We ran PBEsol on HSE06 geometries on a Ca–vacancy defect pair (Ca_Ga–V_O) in beta-Ga2O3 [C2/m] (charge 0, spin 1/2, on the O site with 3 Ga at a mean 1.91 Å and the Ga site with 6 O at a mean 2.00 Å, about C1 symmetry, nucleus: O with 3 Ga at 1.86 to 1.92 Å, 3.5 Å from the atom with the most spin) (remark: this charge is never the stable one) and found that its isotropic ¹⁷O hyperfine coupling a is -20.9 MHz, its axial ¹⁷O hyperfine coupling b (A∥ = a + 2b) is -1.68 MHz, its quadrupole coupling eQVzz/h of ¹⁷O is 6.96 MHz and its net spin on the atom (in its Voronoi cell) is 0.019 electrons.

We ran DD-PBE0 on HSE06 geometries on a Mg–vacancy defect pair (Mg_Al–V_O) in theta-Al2O3 [C2/m] (charge 0, spin 1/2, on the O site with 3 Al at a mean 1.83 Å and the Al site with 6 O at a mean 1.93 Å, about C1 symmetry, nucleus: O with 3 Al at 1.74 to 1.89 Å, 1.74 Å from the atom with the most spin, the higher in isotropic coupling's size of 2 such) (remark: this charge is never the stable one) and found that its isotropic ¹⁷O hyperfine coupling a is -33.2 MHz, its axial ¹⁷O hyperfine coupling b (A∥ = a + 2b) is -6.55 MHz, its quadrupole coupling eQVzz/h of ¹⁷O is 4.04 MHz and its net spin on the atom (in its Voronoi cell) is 0.041 electrons.

When a Sn–Cu defect pair (Sn_Hf–Cu_i) in m-HfO2 (charge 0, spin 1/2, about C1 symmetry, nucleus: O with 3 Hf at 2.12 to 2.26 Å and 1 Sn at 2.21 Å, 2.21 Å from the atom with the most spin) is calculated with DD-PBE0 on HSE06 geometries (remark: this charge is never the stable one), the isotropic ¹⁷O hyperfine coupling a is -58.5 MHz, the axial ¹⁷O hyperfine coupling b (A∥ = a + 2b) is -7.13 MHz, the quadrupole coupling eQVzz/h of ¹⁷O is -1.94 MHz and the net spin on the atom (in its Voronoi cell) is 0.055 electrons.

When a Sr–Ta defect pair (Sr_Zr–Ta_Zr) in baddeleyite (ZrO2) (charge -2, spin 1/2, about C1 symmetry, nucleus: O with 1 Zr at 1.99 Å, 1 Ta at 2.00 Å and 1 Sr at 2.44 Å, 2.0 Å from the atom with the most spin) is calculated with r2SCAN on HSE06 geometries (remark: in a test radical the isotropic part was over 25% off the all-electron value), the isotropic ¹⁷O hyperfine coupling a is 2.99 MHz and the axial ¹⁷O hyperfine coupling b (A∥ = a + 2b) is -1.60 MHz.

When a N–N defect pair (N_O–N_O) in periclase (MgO) (charge +3, spin 1/2, about C2v symmetry, nucleus: O with 6 Mg at 1.91 to 2.18 Å, 3.03 Å from the atom with the most spin, mean of 2 alike) is calculated with DD-PBE0 on HSE06 geometries, the isotropic ¹⁷O hyperfine coupling a is -1.41 MHz, the axial ¹⁷O hyperfine coupling b (A∥ = a + 2b) is -1.05 MHz, the quadrupole coupling eQVzz/h of ¹⁷O is -0.63 MHz and the net spin on the atom (in its Voronoi cell) is 0.005 electrons.

When W on Hf's site next to interstitial O in HfZrO4 [Pc] (polar orthorhombic phase, Hf and Zr in alternate (001) planes, charge -1, spin 1/2, about C1 symmetry, nucleus: O with 1 W at 2.10 Å, 2 Zr at 2.22 to 2.38 Å and 1 Hf at 2.31 Å, 2.1 Å from the atom with the most spin) is calculated with DFT-HSE06, the isotropic ¹⁷O hyperfine coupling a is 0.58 MHz, the axial ¹⁷O hyperfine coupling b (A∥ = a + 2b) is -5.28 MHz, the net spin on the atom (in its Voronoi cell) is 0.044 electrons and the net p spin on the atom (in its PAW sphere) is 0.012 electrons.

When an Y–Y defect pair (Y_La–Y_La) in hexagonal La2O3 [P-3m1] (charge +1, spin 1/2, about Cs symmetry, nucleus: O with 1 O at 2.36 Å, 2 Y at 2.56 Å and 4 La at 2.64 to 3.08 Å, with the most spin) is calculated with r2SCAN on HSE06 geometries (remark: in a test radical the isotropic part was over 25% off the all-electron value), the isotropic ¹⁷O hyperfine coupling a is -85.3 MHz and the axial ¹⁷O hyperfine coupling b (A∥ = a + 2b) is -86.0 MHz.

When a Si–vacancy defect pair (Si_Ge–V_O) in rutile GeO2 [P42/mnm] (charge +1, spin 1/2, about C2v symmetry, nucleus: O with 3 Ge at 1.87 to 1.93 Å, 1.87 Å from the atom with the most spin) is calculated with PBEsol on HSE06 geometries (remark: this charge is never the stable one), the isotropic ¹⁷O hyperfine coupling a is -148 MHz, the axial ¹⁷O hyperfine coupling b (A∥ = a + 2b) is -14.1 MHz, the quadrupole coupling eQVzz/h of ¹⁷O is 8.80 MHz and the net spin on the atom (in its Voronoi cell) is 0.101 electrons.

When Ni at the Y position in cubic Y2O3 [Ia-3] (charge -2, spin 1/2, on the Y site with 6 O at a mean 2.28 Å, about C1 symmetry, nucleus: O with 1 Ni at 2.01 Å and 3 Y at 2.22 to 2.31 Å, 2.01 Å from the atom with the most spin) is calculated with DFT-HSE06, the isotropic ¹⁷O hyperfine coupling a is -8.13 MHz, the axial ¹⁷O hyperfine coupling b (A∥ = a + 2b) is -2.62 MHz, the quadrupole coupling eQVzz/h of ¹⁷O is -2.09 MHz, the field-gradient asymmetry η is 0.19, the net spin on the atom (in its Voronoi cell) is 0.004 electrons and the net s spin on the atom (in its PAW sphere) is 0.001 electrons.

We ran DD-PBE0 on HSE06 geometries on Si on Hf's site next to a vacancy of Hf in HfSiO4 [I41/amd] (charge 0, spin 1, about C1 symmetry, nucleus: O with 1 Si at 1.70 Å and 1 Hf at 2.37 Å, with the most spin) and found that its isotropic ¹⁷O hyperfine coupling a is -20.7 MHz, its axial ¹⁷O hyperfine coupling b (A∥ = a + 2b) is -65.9 MHz, its quadrupole coupling eQVzz/h of ¹⁷O is -15.0 MHz and its net spin on the atom (in its Voronoi cell) is 0.897 electrons.

We ran PBEsol on HSE06 geometries on S on O's site next to Sn on Si's site in alpha-quartz SiO2 [P3221] (charge +1, spin 1/2, about C1 symmetry, nucleus: O with 2 Si at 1.62 Å, 3.3 Å from the atom with the most spin) and found that its isotropic ¹⁷O hyperfine coupling a is -5.59 MHz, its axial ¹⁷O hyperfine coupling b (A∥ = a + 2b) is -2.74 MHz, its quadrupole coupling eQVzz/h of ¹⁷O is -4.91 MHz and its net spin on the atom (in its Voronoi cell) is 0.020 electrons.

We ran DD-PBE0 on HSE06 geometries on Mn at the Sn position in tetragonal rutile SnO2 (charge 0, spin 3/2, about D2h symmetry, nucleus: O with 1 Mn at 1.96 Å and 2 Sn at 2.09 Å, 1.96 Å from the atom with the most spin, mean of 2 alike) and found that its isotropic ¹⁷O hyperfine coupling a is 2.10 MHz, its axial ¹⁷O hyperfine coupling b (A∥ = a + 2b) is 3.01 MHz, its quadrupole coupling eQVzz/h of ¹⁷O is 7.39 MHz and its net spin on the atom (in its Voronoi cell) is -0.014 electrons.

We ran r2SCAN on HSE06 geometries on Rh at the Ti position in tetragonal SrTiO3 (charge 0, spin 1/2, about C1 symmetry, nucleus: O with 1 Rh at 1.94 Å, 1 Ti at 2.01 Å and 2 Sr at 2.64 to 2.66 Å, 1.94 Å from the atom with the most spin) (remark: some of the distortion may be the host's own; in a test radical the isotropic part was over 25% off the all-electron value) and found that its isotropic ¹⁷O hyperfine coupling a is -11.4 MHz and its axial ¹⁷O hyperfine coupling b (A∥ = a + 2b) is -15.4 MHz.